With LDA, we obtain for MgZnO2 (space group P3m1) an energy relative to the Cm structure of 1.57 meV/atom.

With r2SCAN, we obtain for a sheet of ZrSeTe (+3% biaxial strain in its plane) (remark: doubtful) an electron affinity of 4.86 eV.

Calculations on orthorhombic Mg₄CdSTe₄ (space group Imm2) with MACE-MPA-0+D3(BJ) (machine-learned potential) yield a formation energy of -0.81 eV/atom.

Calculations on hexagonal Mg₆AlSn intermetallic (space group P6̄m2) (+1.5% biaxial strain parallel to (112̄0)) with SevenNet-l3i5 (machine-learned potential) yield an energy relative to the unstrained cell of 1.155 meV/atom and a mean in-plane stress, positive in tension of 0.565 GPa.

With PBE, we obtain for orthorhombic hafnium titanium silicide (HfTiSi₄) (space group Amm2) (shear strain of +1.2% between the [010] and [100] directions) a density of states within about 0.2 eV of the Fermi level of 0.239 states/eV per atom, an energy relative to the unstrained cell of 0.896 meV/atom and a shear stress of 1.550 GPa.

With PBE, we obtain for orthorhombic tungsten molybdenum oxide (W₂MoO₉) (space group Cmmm) (+2% biaxial strain parallel to (010), zero out-of-plane strain) a mean distance to the nearest neighbour of 1.931 Å, a shortest distance from W to its first shell of neighbours of 1.920 Å and a longest distance from W to its first shell of neighbours of 1.950 Å.

Calculations on cubic zinc manganese selenide (ZnMn₂Se₄) (space group Fd3̄m) with PBEsol yield a largest spin moment on one atom of 3.521 μB.

Calculations on Ni2H (space group R-3m) (-0.5% uniaxial strain along [0001]) with PBE yield a density of states within about 0.2 eV of the Fermi level of 1.164 states/eV per atom, a mean Fermi velocity of 2.146 10⁵ m/s, a spin polarisation near the Fermi level of -53.18 %, a largest spin moment on one atom of 0.213 μB, an energy relative to the unstrained cell of 0.147 meV/atom and a uniaxial stress, positive in tension of -1.206 GPa.

Calculations on YScAlN3 (space group Imm2) with optB88-vdW yield a hole mass (harmonic mean over directions) of 0.392 m_e.

With SCAN, we obtain for tetragonal lead tin selenide (PbSn₄Se₅) (space group I4/mmm) a formation energy of -0.42 eV/atom.

With LDA, we obtain for C40 CrSi₂ (space group P6₂22) (P = 4.5 GPa) a calculated band gap of 0.32 eV. Experimentally, CrSi2 (P6222) at ambient pressure has a band gap of 0.3 eV (approximate value).

Calculations on MgZn2O3 (space group P3m1) (+3% biaxial strain in the (10-10) plane) with PBEsol yield a lattice constant c of 15.98 Å, a density of 4.613 g/cm³, a mean distance to the nearest neighbour of 1.987 Å, a shortest distance from O to its first shell of neighbours of 1.972 Å, a longest distance from O to its first shell of neighbours of 2.011 Å and a strain normal to the (10-10) plane of -3.196 %.